| Formula | Case | Method | Remark | Result |
|---|---|---|---|---|
| Ir(111) (A1)/PtSi(010) (MnP prototype) heterojunction | lower crystal first, 15:3 ratio of surface cells, max. strain 2.9%, 4° between close-packed directions of adjacent crystals | r2SCAN meta-GGA | an idealized interface | interfacial layer separation between the bottom Ir and the top PtSi 2.21 Å; closest Ir–Si contact across the lower Ir/upper PtSi interface 2.30 Å; closest Ir–Pt contact across the lower Ir/upper PtSi interface 2.67 Å |
| Cu/Ru/Cu trilayer of fcc Cu(111) and hcp Ru(0001), the Ru being 4 atomic planes thick | stacking sequence from the bottom, 13:12:13 surface-cell match, coherency strain at most 1.8%, relative azimuthal rotation of close-packed rows between neighbours 16° then 16°, untwinned leads of identical orientation | r2SCAN meta-GGA | an idealized interface | plane-to-plane distance from the topmost ruthenium layer to the first copper layer above it 2.28 Å; shortest ruthenium–copper distance between the ruthenium and the copper on top of it 2.46 Å |
| hcp Ru(0001) / Hf-terminated CuAl2-type Hf2Si(110) junction | lower crystal first, 4:1 ratio of surface cells, max. strain 2.3%, 27° between close-packed directions of adjacent crystals | r2SCAN meta-GGA | an idealized interface | interfacial layer separation between the bottom Ru and the top Hf$_2$Si 0.40 Å; closest Ru–Si contact across the lower Ru/upper Hf$_2$Si interface 2.38 Å; closest Ru–Hf contact across the lower Ru/upper Hf$_2$Si interface 2.81 Å |
| Mo(110)/4 ML Ti(0001)/Mo(110) (bcc/hcp/bcc) stack | listed bottom to top, 15:14:15 surface-cell match, strain ≤ 0.9%, close-packed rows parallel | r2SCAN meta-GGA | an idealized interface | plane-to-plane distance from the topmost titanium layer to the first molybdenum layer above it 2.28 Å; shortest titanium–molybdenum distance between the titanium and the molybdenum on top of it 2.65 Å |
| structure with 2 atomic layers of bcc tungsten (110) sandwiched between fcc iridium (111) leads | bottom layer first, near-coincidence cell with 15, 14 and 15 surface unit cells, strain no more than 1.8%, twist angles between neighbouring crystals' close-packed directions θ$_1$ = 11°, θ$_2$ = 11°, leads mutually twinned | r2SCAN meta-GGA | an idealized interface | plane-to-plane distance from the topmost tungsten layer to the first iridium layer above it 2.28 Å; shortest tungsten–iridium distance between the tungsten and the iridium on top of it 2.48 Å |
| Si-terminated fluorite NiSi2(111) / 7 atomic planes of N-terminated rock-salt TiN(111) / Si-terminated fluorite NiSi2(111) junction | stacking sequence from the bottom, 7:12:7 surface-cell match, coherency strain at most 1.9%, relative azimuthal rotation of close-packed rows between neighbours 11° then 11°, untwinned leads of identical orientation | r2SCAN meta-GGA | an idealized interface | perpendicular distance from the topmost atomic plane of TiN to the first atomic plane of the NiSi$_2$ above 1.36 Å; minimum N-Si distance at the interface between the TiN and the upper NiSi$_2$ 1.72 Å; minimum N-Ni distance at the interface between the TiN and the upper NiSi$_2$ 2.15 Å; minimum Ti-Si distance at the interface between the TiN and the upper NiSi$_2$ 2.61 Å; minimum Ti-Ni distance at the interface between the TiN and the upper NiSi$_2$ 3.41 Å |
| hcp Ru(0001) / 3 atomic planes of O-terminated rutile RuO2(100) / hcp Ru(0001) junction | listed bottom to top, 12:5:12 surface-cell match, strain ≤ 3%, close-packed rows parallel | r2SCAN meta-GGA | an idealized interface; a layer is distorted or partly rebuilt; a lower structure may exist | lower Ru/RuO$_2$ interfacial interlayer spacing 1.22 Å; d$_{min}$(Ru-O) between the bottom Ru and the RuO$_2$ 1.95 Å; shortest Ru-Ru distance (between the lower Ru and the RuO2) 2.58 Å |
| Al-terminated θ-CuAl2(110) / 7 atomic planes of N-terminated rock-salt TiN(111) / Al-terminated θ-CuAl2(110) junction | lowest layer named first, shared in-plane supercell holding 7:19:7 surface cells, peak strain 1.8%, angle between close-packed rows across the lower interface 10°, across the upper 10° | r2SCAN meta-GGA | an idealized interface; a layer is distorted or partly rebuilt; a lower structure may exist | perpendicular distance from the topmost atomic plane of TiN to the first atomic plane of the CuAl$_2$ above 1.04 Å; minimum N-Al distance at the interface between the TiN and the upper CuAl$_2$ 1.87 Å; minimum N-Cu distance at the interface between the TiN and the upper CuAl$_2$ 2.01 Å; minimum Ti-Al distance at the interface between the TiN and the upper CuAl$_2$ 2.77 Å; minimum Ti-Cu distance at the interface between the TiN and the upper CuAl$_2$ 2.86 Å |
| C40 TaSi2(0001) / 7 atomic planes of Ta-terminated rock-salt TaN(111) / C40 TaSi2(0001) junction | lowest layer named first, shared in-plane supercell holding 3:7:3 surface cells, peak strain 0.4%, angle between close-packed rows across the lower interface 17°, across the upper 17° | r2SCAN meta-GGA | an idealized interface | perpendicular distance from the topmost atomic plane of TaN to the first atomic plane of the TaSi$_2$ above 2.28 Å; minimum N-Si distance at the interface between the TaN and the upper TaSi$_2$ 3.47 Å; minimum N-Ta distance at the interface between the TaN and the upper TaSi$_2$ 3.75 Å; minimum Ta-Si distance at the interface between the TaN and the upper TaSi$_2$ 2.48 Å; shortest Ta-Ta distance (between the TaN and the upper TaSi2) 2.71 Å |
| Rh/TiN/Rh sandwich with fcc (111) metal and a 6-plane B1 TiN(001) interlayer | bottom layer first, near-coincidence cell with 16, 11 and 16 surface unit cells, strain no more than 1.6%, twist angles between neighbouring crystals' close-packed directions θ$_1$ = 4°, θ$_2$ = 4°, leads mutually twinned | r2SCAN meta-GGA | an idealized interface | interplanar separation across the TiN/upper Rh interface 1.97 Å; nearest-neighbour N–Rh spacing (minimum) between the TiN and the overlying Rh 2.01 Å; nearest-neighbour Ti–Rh spacing (minimum) between the TiN and the overlying Rh 2.40 Å |
| fcc Cu(001) / Ru-terminated CsCl-type RuAl(001) junction | lower crystal first, 13:10 ratio of surface cells, max. strain 1.7%, 15° between close-packed directions of adjacent crystals | r2SCAN meta-GGA | an idealized interface; a layer is distorted or partly rebuilt; a lower structure may exist | interfacial layer separation between the bottom Cu and the top RuAl 1.94 Å; closest Cu–Al contact across the lower Cu/upper RuAl interface 2.47 Å; closest Cu–Ru contact across the lower Cu/upper RuAl interface 2.44 Å |
| bcc W(110)/TiN(111)/bcc W(110) junction with 7 atomic layers of N-terminated rock-salt TiN | listed bottom to top, 10:9:10 surface-cell match, strain ≤ 1.3%, close-packed rows parallel | r2SCAN meta-GGA | an idealized interface | interplanar separation across the TiN/upper W interface 1.25 Å; nearest-neighbour N–W spacing (minimum) between the TiN and the overlying W 2.07 Å; nearest-neighbour Ti–W spacing (minimum) between the TiN and the overlying W 2.90 Å |
| the fcc Cu(001) / fcc Rh(001) junction | listed from the bottom up, coherent, strained by up to 3.1%, close-packed rows parallel | r2SCAN meta-GGA | an idealized interface | interlayer spacing at the Cu (bottom)/Rh (top) interface 1.88 Å; shortest Cu–Rh distance across the interface between the lower Cu and upper Rh slabs 2.63 Å |
| the bcc Nb(110) / fcc Rh(111) junction | listed from the bottom up, matched at 9:11 surface cells, strained by up to 0.3%, each crystal's close-packed rows turned from the last one's by 5° | r2SCAN meta-GGA | an idealized interface | interlayer spacing at the Nb (bottom)/Rh (top) interface 2.23 Å; shortest Nb–Rh distance across the interface between the lower Nb and upper Rh slabs 2.63 Å |
| the fcc Rh(111) / one sheet of h-BN / fcc Rh(111) junction | listed from the bottom up, matched at 13:16:13 surface cells, strained by up to 1.8%, each crystal's close-packed rows turned from the last one's by 14° then 14°, the two leads aligned, taking the sheet's zigzag rows | r2SCAN+rVV10 | an idealized interface; a layer is distorted or partly rebuilt | interlayer spacing (between the h-BN and the upper Rh) 2.64 Å; shortest B-Rh distance (between the h-BN and the upper Rh) 2.28 Å; shortest N-Rh distance (between the h-BN and the upper Rh) 2.17 Å |
| the hcp Ru(0001) / 4 atomic planes of bcc Ta(110) / CsCl-type NiAl(110) junction | listed from the bottom up, matched at 15:12:8 surface cells, strained by up to 2.5%, each crystal's close-packed rows turned from the last one's by 4° then 4° | r2SCAN meta-GGA | an idealized interface | interlayer spacing (between the Ta and the upper NiAl) 2.32 Å; smallest nearest-neighbour Ta–Al separation between tantalum and the upper NiAl crystal 2.69 Å; smallest nearest-neighbour Ta–Ni separation between tantalum and the upper NiAl crystal 2.55 Å |
| heterophase boundary joining fcc Ir(111) to C11b-structured WSi$_2$(110) | stacking listed from the bottom, 3:1 coincidence supercell, up to 2.3% strain, close-packed rows aligned | r2SCAN meta-GGA | an idealized interface | interfacial layer separation between the bottom Ir and the top WSi$_2$ 2.18 Å; closest Ir–Si contact across the lower Ir/upper WSi$_2$ interface 2.35 Å; closest Ir–W contact across the lower Ir/upper WSi$_2$ interface 2.71 Å |
| the fcc Rh(111) / 7 atomic planes of bcc Ta(110) / fcc Rh(111) junction | listed from the bottom up, matched at 11:9:11 surface cells, strained by up to 0.4%, each crystal's close-packed rows turned from the last one's by 5° then 5°, the two leads aligned | r2SCAN meta-GGA | an idealized interface | interlayer distance between the lower Rh and Ta 2.21 Å; minimum Rh-Ta distance between the bottom Rh layer and the Ta layer 2.58 Å |
| the Mo2N (fcc metal with ordered N in half of its octahedral holes)(001) / hcp Ru(0001) junction | listed from the bottom up, matched at 6:17 surface cells, strained by up to 1.8%, each crystal's close-packed rows turned from the last one's by 4° | r2SCAN meta-GGA | an idealized interface | interlayer spacing (between the lower Mo2N and the upper Ru) 2.27 Å; shortest N–Ru bond length across the Mo$_2$N(bottom)/Ru(top) interface 2.12 Å; shortest Mo–Ru bond length across the Mo$_2$N(bottom)/Ru(top) interface 2.44 Å |
| CsCl-type RuAl(110) / L12 Al3Sc(111) junction | lower crystal first, 12:5 ratio of surface cells, max. strain 1.6%, 19° between close-packed directions of adjacent crystals | r2SCAN meta-GGA | an idealized interface | interlayer spacing (between the lower RuAl and the upper Al3Sc) 2.28 Å; shortest Al-Al distance (between the lower RuAl and the upper Al3Sc) 2.60 Å; shortest Al(lower RuAl)–Sc(upper Al$_3$Sc) interatomic distance 2.71 Å; shortest Ru(lower RuAl)–Al(upper Al$_3$Sc) interatomic distance 2.38 Å; shortest Ru(lower RuAl)–Sc(upper Al$_3$Sc) interatomic distance 2.50 Å |
| hcp Ru(0001) / 1 atomic plane of rock-salt TiN(001) / hcp Ru(0001) junction | lowest layer named first, shared in-plane supercell holding 16:11:16 surface cells, peak strain 2.1%, angle between close-packed rows across the lower interface 4°, across the upper 4° | r2SCAN meta-GGA | an idealized interface; a layer is distorted or partly rebuilt; a lower structure may exist | lower Ru/TiN interfacial interlayer spacing 2.31 Å; d$_{min}$(Ru-N) between the bottom Ru and the TiN 2.00 Å; d$_{min}$(Ru-Ti) between the bottom Ru and the TiN 2.53 Å |
| MoSi$_2$–TiN–MoSi$_2$ sandwich (electrodes: C11b (110), interlayer: N-terminated NaCl-structure (111), 7 atomic planes) | lowest layer named first, shared in-plane supercell holding 3:7:3 surface cells, peak strain 0.8%, angle between close-packed rows across the lower interface 19°, across the upper 19° | r2SCAN meta-GGA | an idealized interface | interplanar spacing across the interface between the lower MoSi$_2$ and the TiN 1.66 Å; shortest Si-N contact at the bottom TiN-on-MoSi$_2$ interface 1.82 Å; shortest Si-Ti contact at the bottom TiN-on-MoSi$_2$ interface 2.97 Å; shortest Mo-N contact at the bottom TiN-on-MoSi$_2$ interface 2.11 Å; shortest Mo-Ti contact at the bottom TiN-on-MoSi$_2$ interface 2.80 Å |
| fcc Cu(111) / bcc Mo(001) junction | lower crystal first, 9:5 ratio of surface cells, max. strain 1.1%, 16° between close-packed directions of adjacent crystals | r2SCAN meta-GGA | an idealized interface | interlayer spacing at the Cu (bottom)/Mo (top) interface 0.91 Å; shortest Cu–Mo distance across the interface between the lower Cu and upper Mo slabs 2.50 Å |
| BCC Mo(110)/BCC Mo(110) contact with a cubic (B1) TiN(001) interlayer 2 atomic layers thick | lowest layer named first, shared in-plane supercell holding 7:5:7 surface cells, peak strain 2.6%, angle between close-packed rows across the lower interface 9°, across the upper 9° | r2SCAN meta-GGA | an idealized interface | interplanar separation across the TiN/upper Mo interface 2.14 Å; nearest-neighbour N–Mo spacing (minimum) between the TiN and the overlying Mo 2.10 Å; nearest-neighbour Ti–Mo spacing (minimum) between the TiN and the overlying Mo 2.53 Å |